DFT results

## TiAg2BeO4 in I-42m, no. 121
PBEsol results
wavenumber of the lowest-lying optical phonon at the Brillouin zone centre (negative if imaginary): -28.27 1/cm
mean clamped-ion dielectric constant: 5.526
static refractive index n(0) averaged over directions: 2.351

## Ca4BiTe2Br in I4/mmm, at 1 GPa
PBEsol results
wavenumber of the lowest-lying optical phonon at the Brillouin zone centre (negative if imaginary): 48.58 1/cm